DFT results

Compound & Symmetry & Functional & Result \\
\hline
CrMnPt6 & P-6m2 & r²SCAN & 3d-projected electron count per Cr site in the occupied bands 4.9; centre of gravity of the occupied Cr 3d states with respect to the Fermi energy -2.04 eV; 3d-projected electron count per Mn site in the occupied bands 5.5; centre of gravity of the occupied Mn 3d states with respect to the Fermi energy -2.86 eV; 5d-projected electron count per Pt site in the occupied bands 9.0; centre of gravity of the occupied Pt 5d states with respect to the Fermi energy -3.49 eV \\
BaVO(H2PO4)(PO4)·H2O & P21/c & r2SCAN+U & 5p-projected electron count per Ba site in the occupied bands 6.0; occupied Ba 5p band center relative to the valence band maximum -11.61 eV; 3d-projected electron count per V site in the occupied bands 3.0; occupied V 3d band center relative to the valence band maximum -3.34 eV; 1s-projected electron count per H site in the occupied bands 0.4; occupied H 1s band center relative to the valence band maximum -8.44 eV \\
CsC8 & P6/mmm & r²SCAN & 5p-projected electron count per Cs site in the occupied bands 6.0; centre of gravity of the occupied Cs 5p states with respect to the Fermi energy -11.05 eV; 2p-projected electron count per C site in the occupied bands 2.9; centre of gravity of the occupied C 2p states with respect to the Fermi energy -7.95 eV \\
Hf2Sn & Cmmm & r²SCAN & 5d-projected electron count per Hf site in the occupied bands 3.1; centre of gravity of the occupied Hf 5d states with respect to the Fermi energy -1.79 eV; 5s-projected electron count per Sn site in the occupied bands 1.2; centre of gravity of the occupied Sn 5s states with respect to the Fermi energy -8.22 eV; 5p-projected electron count per Sn site in the occupied bands 2.9; centre of gravity of the occupied Sn 5p states with respect to the Fermi energy -3.15 eV \\
KBiMn2Cl8 & P-1 & r2SCAN+U+rVV10 & 3p-projected electron count per K site in the occupied bands 6.0; occupied K 3p band center relative to the valence band maximum -11.74 eV; 6s-projected electron count per Bi site in the occupied bands 2.0; occupied Bi 6s band center relative to the valence band maximum -9.35 eV; 6p-projected electron count per Bi site in the occupied bands 1.8; 3d-projected electron count per Mn site in the occupied bands 5.2 \\
Ba2ZnTeSe5 & Cmc21 & r2SCAN+rVV10 & 5p-projected electron count per Ba site in the occupied bands 6.0; occupied Ba 5p band center relative to the valence band maximum -12.38 eV; 3d-projected electron count per Zn site in the occupied bands 10; occupied Zn 3d band center relative to the valence band maximum -6.19 eV; 5s-projected electron count per Te site in the occupied bands 2.0; occupied Te 5s band center relative to the valence band maximum -11.48 eV \\
FeCo3 & I4/mmm & r²SCAN & 3d-projected electron count per Fe site in the occupied bands 6.7; centre of gravity of the occupied Fe 3d states with respect to the Fermi energy -2.90 eV; 3d-projected electron count per Co site in the occupied bands 7.8; centre of gravity of the occupied Co 3d states with respect to the Fermi energy -2.74 eV \\
danburite (CaSi2B2O8) & - & r²SCAN & 3p-projected electron count per Si site in the occupied bands 0.9; occupied Si 3p band center relative to the valence band maximum -4.90 eV; 2p-projected electron count per B site in the occupied bands 1.0; occupied B 2p band center relative to the valence band maximum -5.54 eV; 2p-projected electron count per O site in the occupied bands 5.1; occupied O 2p band center relative to the valence band maximum -2.99 eV \\
CoPTe & Pca21 & r²SCAN & 5p-projected electron count per Te site in the occupied bands 4.0; occupied Te 5p band center relative to the valence band maximum -3.85 eV \\
Sc5Pd2Al4 & Pbam & r²SCAN & 3d-projected electron count per Sc site in the occupied bands 1.8; centre of gravity of the occupied Sc 3d states with respect to the Fermi energy -1.95 eV; 4d-projected electron count per Pd site in the occupied bands 9.2; centre of gravity of the occupied Pd 4d states with respect to the Fermi energy -4.01 eV; 3p-projected electron count per Al site in the occupied bands 2.5; centre of gravity of the occupied Al 3p states with respect to the Fermi energy -2.40 eV \\
K2RaNb2O7 & I4/mmm & r²SCAN & 3p-projected electron count per K site in the occupied bands 6.0; occupied K 3p band center relative to the valence band maximum -12.09 eV; 4d-projected electron count per Nb site in the occupied bands 2.6; occupied Nb 4d band center relative to the valence band maximum -3.57 eV; 2p-projected electron count per O site in the occupied bands 5.0; occupied O 2p band center relative to the valence band maximum -2.18 eV \\
Pd2AuBi2 & P4/mbm & r²SCAN & 4d-projected electron count per Pd site in the occupied bands 9.4; centre of gravity of the occupied Pd 4d states with respect to the Fermi energy -3.03 eV; 5d-projected electron count per Au site in the occupied bands 9.8; centre of gravity of the occupied Au 5d states with respect to the Fermi energy -4.06 eV; 6s-projected electron count per Bi site in the occupied bands 1.9; centre of gravity of the occupied Bi 6s states with respect to the Fermi energy -10.89 eV \\
LiMgPdSn-type CrFeCoAl & - & r²SCAN & 3d-projected electron count per Cr site in the occupied bands 5.1; centre of gravity of the occupied Cr 3d states with respect to the Fermi energy -2.26 eV; 3d-projected electron count per Fe site in the occupied bands 6.9; centre of gravity of the occupied Fe 3d states with respect to the Fermi energy -2.46 eV; 3d-projected electron count per Co site in the occupied bands 7.9; centre of gravity of the occupied Co 3d states with respect to the Fermi energy -2.26 eV \\
Fr2LiSbCl6 & Fm-3m & r2SCAN+rVV10 & 5s-projected electron count per Sb site in the occupied bands 2.0; occupied Sb 5s band center relative to the valence band maximum -7.08 eV; 5p-projected electron count per Sb site in the occupied bands 1.9; 3p-projected electron count per Cl site in the occupied bands 5.6; occupied Cl 3p band center relative to the valence band maximum -2.21 eV \\
Co2P5O16 & P2/c & r2SCAN+U & 3d-projected electron count per Co site in the occupied bands 7.0; occupied Co 3d band center relative to the valence band maximum -2.62 eV; 3p-projected electron count per P site in the occupied bands 1.1; occupied P 3p band center relative to the valence band maximum -5.79 eV; 2p-projected electron count per O site in the occupied bands 5.0; occupied O 2p band center relative to the valence band maximum -3.24 eV \\
Rb4PbP2Se8 & Ibam & r2SCAN+rVV10 & 4p-projected electron count per Rb site in the occupied bands 6.0; occupied Rb 4p band center relative to the valence band maximum -10.59 eV; 6s-projected electron count per Pb site in the occupied bands 2.0; occupied Pb 6s band center relative to the valence band maximum -6.96 eV; 6p-projected electron count per Pb site in the occupied bands 1.5; 3p-projected electron count per P site in the occupied bands 3.0 \\
TiW2Mn & F-43m & r²SCAN & 3d-projected electron count per Ti site in the occupied bands 2.9; centre of gravity of the occupied Ti 3d states with respect to the Fermi energy -1.97 eV; 5d-projected electron count per W site in the occupied bands 5.1; centre of gravity of the occupied W 5d states with respect to the Fermi energy -2.51 eV; 3d-projected electron count per Mn site in the occupied bands 5.7; centre of gravity of the occupied Mn 3d states with respect to the Fermi energy -2.29 eV \\
manganostibite (Mn7SbO8(AsO4)) & - & r2SCAN+U & 3d-projected electron count per Mn site in the occupied bands 5.2; occupied Mn 3d band center relative to the valence band maximum -2.97 eV; 5s-projected electron count per Sb site in the occupied bands 0.7; occupied Sb 5s band center relative to the valence band maximum -9.54 eV; 5p-projected electron count per Sb site in the occupied bands 1.1; occupied Sb 5p band center relative to the valence band maximum -6.45 eV \\
LaPd4In3 & R-3m & r²SCAN & 5d-projected electron count per La site in the occupied bands 1.9; centre of gravity of the occupied La 5d states with respect to the Fermi energy -2.06 eV; 4f-projected electron count per La site in the occupied bands 0.2; centre of gravity of the occupied La 4f states with respect to the Fermi energy -1.87 eV; 4d-projected electron count per Pd site in the occupied bands 9.3; centre of gravity of the occupied Pd 4d states with respect to the Fermi energy -3.15 eV \\
Li2USnCl8 & P-1 & r2SCAN+U & 6d-projected electron count per U site in the occupied bands 2.1; 5f-projected electron count per U site in the occupied bands 2.7; occupied U 5f band center relative to the valence band maximum -1.02 eV; 5s-projected electron count per Sn site in the occupied bands 2.0; occupied Sn 5s band center relative to the valence band maximum -4.47 eV; 5p-projected electron count per Sn site in the occupied bands 1.2 \\
V4Ge2N & Pbam & r²SCAN & 3d-projected electron count per V site in the occupied bands 3.9; centre of gravity of the occupied V 3d states with respect to the Fermi energy -2.07 eV; 4s-projected electron count per Ge site in the occupied bands 1.4; centre of gravity of the occupied Ge 4s states with respect to the Fermi energy -9.52 eV; 4p-projected electron count per Ge site in the occupied bands 3.0; centre of gravity of the occupied Ge 4p states with respect to the Fermi energy -3.77 eV \\
UIrGa & P-62m & r²SCAN & 6d-projected electron count per U site in the occupied bands 2.8; centre of gravity of the occupied U 6d states with respect to the Fermi energy -3.13 eV; 5f-projected electron count per U site in the occupied bands 2.9; centre of gravity of the occupied U 5f states with respect to the Fermi energy -0.96 eV; 5d-projected electron count per Ir site in the occupied bands 7.8; centre of gravity of the occupied Ir 5d states with respect to the Fermi energy -3.22 eV \\
Y8C3NSe3 & R-3m & r²SCAN & 4p-projected electron count per Se site in the occupied bands 4.6; centre of gravity of the occupied Se 4p states with respect to the Fermi energy -4.26 eV \\
CaY2HfN4 & P2/m & r²SCAN & 4d-projected electron count per Y site in the occupied bands 1.5; centre of gravity of the occupied Y 4d states with respect to the Fermi energy -2.46 eV; 5d-projected electron count per Hf site in the occupied bands 2.0; centre of gravity of the occupied Hf 5d states with respect to the Fermi energy -2.85 eV; 2p-projected electron count per N site in the occupied bands 4.3; centre of gravity of the occupied N 2p states with respect to the Fermi energy -2.25 eV \\